First-principles data

MgLaMn2Al (No. 22) / DFT-HSE06 (remark: doubtful: this method may have relaxed the cell to another structure than the given one) / largest spin moment on one atom 4.555 μB
SmYO2Br2 (No. 74), -1% biaxial strain parallel to (001) / rVV10 / largest spin moment on one atom 4.939 μB
SrMn2Sb2 (No. 164) / DFT-HSE06 (remark: not the ground state; doubtful: it relaxed to a cell whose proportions differ from the given one's by over 8%) / largest spin moment on one atom 4.695 μB
CsOsF6 (R-3m), +3.6% shear strain between [1-100] and [11-20] / SOGGA / largest spin moment on one atom 2.164 μB / energy relative to the unstrained cell 0.637 meV/atom / shear stress 0.302 GPa
MnGa2S2Se2 (No. 1) / vdW-DF-cx+U / largest spin moment on one atom 4.552 μB
MnCr2Se4 (No. 2), (001) plane strained biaxially by -3%, remaining dimensions unchanged / DFT-HSE06 / largest spin moment on one atom 4.292 μB
NbMoSeTe3 (No. 156) / sX-LDA / largest spin moment on one atom 0.767 μB
ZnCrF6 (No. 148) / DFT-r2SCAN / largest spin moment on one atom 1.732 μB
AcCuF6 (C2/m) / DFT-r2SCAN / largest spin moment on one atom 1.228 μB
BaSr2NiO4 (No. 15), pressure: 5 GPa / DFT-PBEsol / largest spin moment on one atom 1.219 μB
Ca2IrNiO6 (No. 87) / DFT-HSE06 (remark: doubtful: the run may have ended in a false, metastable or unconverged electronic or spin state) / largest spin moment on one atom 1.036 μB
CsLiMnTe2 (No. 119), -1.6% biaxial strain parallel to (001) / HSEsol (remark: not the ground state) / largest spin moment on one atom 4.604 μB / energy relative to the unstrained cell 2.344 meV/atom / mean in-plane stress, positive in tension -0.751 GPa